Calculated properties

Sr4Au4As3P in Imm2, -1% biaxial strain in the (001) plane
functional: DFT-r2SCAN
lowest zone-center optical phonon frequency (negative if imaginary): 26.82 cm-1

GaCuBr4 in #82
functional: DFT-r2SCAN
lowest zone-center optical phonon frequency (negative if imaginary): 43.38 cm-1
Tr(κ_L)/3 at 300 K: 0.548 W/m·K
κ_L (⊥ c, 300 K): 0.432 W/m·K
phonon thermal conductivity along the c-axis at 300 K: 0.781 W/m·K
direction-averaged lattice contribution to the thermal conductivity at 300 K with every element isotopically pure: 0.549 W/m·K

AgLu3O6 in #2
functional: DFT-HSE06
lowest zone-center optical phonon frequency (negative if imaginary): 94.20 cm-1

AlFe2Si in #123, -2.4% biaxial strain in the (100) plane
functional: DFT-r2SCAN
lowest zone-center optical phonon frequency (negative if imaginary): 232.2 cm-1

PNO2F6 in #65, at 0.5 GPa
functional: SevenNet-0+D3(BJ) (machine-learned potential)
lowest zone-center optical phonon frequency (negative if imaginary): 29.46 cm-1

Hf2TiSiC4 in P3m1
functional: DFT-PBEsol
lowest zone-center optical phonon frequency (negative if imaginary): 45.92 cm-1

N2H8AtCl in #216, at 3 GPa
functional: DFT-r2SCAN
lowest zone-center optical phonon frequency (negative if imaginary): 98.42 cm-1
mean electronic dielectric constant ε_∞: 3.328
long-wavelength index of refraction (isotropic average): 1.824
extraordinary minus ordinary refractive index: 0.000

Be2ZnCdS4 in Pc, on the lattice of Be2ZnCdSe4
functional: DFT-HSE06
lowest zone-center optical phonon frequency (negative if imaginary): 69.21 cm-1

Zn2CdMg2Te5 in #119
functional: DFT-PBEsol
lowest zone-center optical phonon frequency (negative if imaginary): 32.76 cm-1
mean electronic dielectric constant ε_∞: 7.457
long-wavelength index of refraction (isotropic average): 2.731

Pb2Ge2SeSTe2 in #6
functional: DFT-PBEsol
lowest zone-center optical phonon frequency (negative if imaginary): -48.83 cm-1

MgTiCu4 in F-43m
functional: DFT-PBEsol
lowest zone-center optical phonon frequency (negative if imaginary): 99.32 cm-1

Al2La6O in #225
functional: MACE-MPA-0 (machine-learned potential)
lowest zone-center optical phonon frequency (negative if imaginary): 19.96 cm-1